1. InGaZnO4 in the amorphous phase, Zn atom (bonded to 4 O; 2.60 Å from the defect) at interstitial H (charge -1; as a hydroxyl; nearest metals Ga at 2.6 Å, Zn at 2.6 Å, Zn at 2.7 Å, In at 3.0 Å and Ga at 3.2 Å): LAK on r²SCAN geometries (remark: such values missed their lab check; a learned potential made the glass; it may ionize in a larger cell; metals trap two of the electrons, and in HSE06 such forms are almost never as stable as charge +1; includes a lasting rearrangement of the glass) ⁶⁷Zn quadrupolar coupling constant C_Q 24.5 MHz